Computed values

compound, space group, case, functional, remark, result
ZnTe, P6422, -, bond-order (force field), doubtful: it relaxed to a cell whose proportions differ from the given one's by over 8%, energy difference ΔE with respect to the zincblende phase 212.0 meV/atom
SnSi3C4, P3m1, -, GGA-PBEsol, -, lowest Γ-point phonon frequency excluding acoustic modes (imaginary reported as negative) 114.1 cm⁻¹; average high-frequency dielectric constant 7.842
MoSe2, -, sheet, HSE06 hybrid DFT, -, electron affinity χ 3.83 eV
lead(II) oxide (PbO), -, two-dimensional crystal, GGA-PBE, -, mean nearest-neighbour (NN) spacing 2.349 Å; separation of the outermost nuclei along the surface normal 2.380 Å; unit-cell edge length a 4.051 Å; average Pb-site bond length (4 nearest neighbors) 2.349 Å